Computed values

Within PBEsol+DMFT, Si at the As position (SiAs) (next to 1 As, 2 Co and 1 Fe) in FeCoAs4 [P2/m] (1 in 16) is found to have a largest lasting moment of a d shell in the paramagnet of 0.321 μB and a largest instantaneous moment of a d shell of 1.637 μB. Ti6MoCo5 [Immm] was studied in PBEsol+DMFT, where its largest lasting moment of a d shell in the paramagnet equals 0.386 μB, its largest instantaneous moment of a d shell equals 1.685 μB and its mass enhancement of the quasiparticles equals 1.501. A neutral I interstitial (I_{i}) in Cs2LiCrI6 [P-3m1] (30-atom cell) was studied in PBEsol+DMFT, where its largest lasting moment of a d shell in the paramagnet equals 3.504 μB and its largest instantaneous moment of a d shell equals 3.674 μB. Within PBEsol+DMFT, La3Ni2N3P2 [I4/mmm] is found to have a largest lasting moment of a d shell in the paramagnet of 0.010 μB, a largest instantaneous moment of a d shell of 0.783 μB and a mass enhancement of the quasiparticles of 1.027. A neutral missing O atom (VO) (next to 4 Cr) in MgCr2O4 (magnesium chromite) [Cmcm] (42-atom cell) was studied in PBEsol+DMFT (remark: not the ground state), where its largest lasting moment of a d shell in the paramagnet equals 3.102 μB and its largest instantaneous moment of a d shell equals 3.268 μB. Ge at the Si position (GeSi) (site 3 of 3) in NbSi7C8 [P-4m2] (1 in 14) was studied in PBEsol+DMFT, where its largest lasting moment of a d shell in the paramagnet equals 0.351 μB and its largest instantaneous moment of a d shell equals 1.636 μB. Within PBEsol+DMFT, MgCoCrS4 [Imma] is found to have a largest lasting moment of a d shell in the paramagnet of 3.105 μB and a largest instantaneous moment of a d shell of 3.317 μB. Mg2Rh5NiB2 [P4/mbm] was studied in PBEsol+DMFT, where its largest lasting moment of a d shell in the paramagnet equals 0.737 μB and its largest instantaneous moment of a d shell equals 1.172 μB. the ScZrRuIr (110) surface [F-43m] (4.5 Å film) was studied in PBEsol+DMFT, where its largest lasting moment of a d shell in the paramagnet equals 0.068 μB, its largest instantaneous moment of a d shell equals 1.479 μB and its mass enhancement of the quasiparticles equals 1.049. A sheet of Ni2Se3S [C2/m] (1 layer) was studied in PBEsol+DMFT, where its largest lasting moment of a d shell in the paramagnet equals 0.049 μB, its largest instantaneous moment of a d shell equals 1.105 μB and its mass enhancement of the quasiparticles equals 1.090. the ScZrTi2P2 (100) surface [I4mm] (5.5 Å film) was studied in PBEsol+DMFT, where its largest lasting moment of a d shell in the paramagnet equals 0.595 μB, its largest instantaneous moment of a d shell equals 1.734 μB and its mass enhancement of the quasiparticles equals 1.258. Within PBEsol+DMFT, W substituting for Ge in MnCoGe [P63/mmc] (1 in 12) is found to have a largest lasting moment of a d shell in the paramagnet of 2.796 μB and a largest instantaneous moment of a d shell of 3.126 μB. Within PBEsol+DMFT, CuNiIrS4 [Imma] is found to have a largest lasting moment of a d shell in the paramagnet of 0.129 μB and a largest instantaneous moment of a d shell of 1.123 μB. V2Pt9Ag [P4/mmm] was studied in PBEsol+DMFT, where its largest lasting moment of a d shell in the paramagnet equals 0.814 μB and its largest instantaneous moment of a d shell equals 2.010 μB. VRuMo2O10 [P4] was studied in PBEsol+DMFT, where its largest lasting moment of a d shell in the paramagnet equals 0.840 μB and its largest instantaneous moment of a d shell equals 1.587 μB. Within PBEsol+DMFT, the MoIr (110) surface [P4/mmm] (3.9 Å film) is found to have a largest lasting moment of a d shell in the paramagnet of 0.130 μB, a largest instantaneous moment of a d shell of 1.786 μB and a mass enhancement of the quasiparticles of 1.075. Within PBEsol+DMFT, Ag substituting for Ni in Ta2NiAl3 [R-3m] (1 in 4) is found to have a largest lasting moment of a d shell in the paramagnet of 0.050 μB and a largest instantaneous moment of a d shell of 0.985 μB. Within PBEsol+DMFT, Ti3Mo2Co [P4/mmm] is found to have a largest lasting moment of a d shell in the paramagnet of 0.265 μB, a largest instantaneous moment of a d shell of 1.776 μB and a mass enhancement of the quasiparticles of 1.240. Within PBEsol+DMFT, YCo3Ga2 [P6/mmm] is found to have a largest lasting moment of a d shell in the paramagnet of 0.494 μB and a largest instantaneous moment of a d shell of 1.501 μB. Within PBEsol+DMFT, Au at the Ag position (AuAg) (site 3 of 3) in CoAg [P-3m1] (16.7% Au) is found to have a largest lasting moment of a d shell in the paramagnet of 1.524 μB and a largest instantaneous moment of a d shell of 1.835 μB. Sr at the Ta position (SrTa) in L21 TaCo2Al (1 in 8) was studied in PBEsol+DMFT, where its largest lasting moment of a d shell in the paramagnet equals 0.539 μB and its largest instantaneous moment of a d shell equals 1.469 μB. Within PBEsol+DMFT, the (10-10) surface of Y3RuAl3Sn2 [P-62m] (6.2 Å film) is found to have a largest lasting moment of a d shell in the paramagnet of 0.072 μB, a largest instantaneous moment of a d shell of 1.455 μB and a mass enhancement of the quasiparticles of 1.018. Al at the Si position (AlSi) in MgNiSi [I4/mmm] (1 in 10) was studied in PBEsol+DMFT, where its largest lasting moment of a d shell in the paramagnet equals 0.065 μB and its largest instantaneous moment of a d shell equals 0.916 μB. ZrTiC [C2/m] was studied in PBEsol+DMFT, where its largest lasting moment of a d shell in the paramagnet equals 0.114 μB, its largest instantaneous moment of a d shell equals 1.555 μB and its mass enhancement of the quasiparticles equals 1.082.